First-principles data

compound; space group; system; method; frequency below which phonons contribute 50% of κ_L in 100 nm grains [cm^-1]; frequency below which phonons contribute 90% of κ_L in 100 nm grains [cm^-1]
Hf(SeO3)2; P2_1/c; T = 300 K; r2SCAN; 51; 195
calcium molybdenum oxide (Ca2Mo3O8); P6_3mc; T = 600 K; r2SCAN+U; 67; 218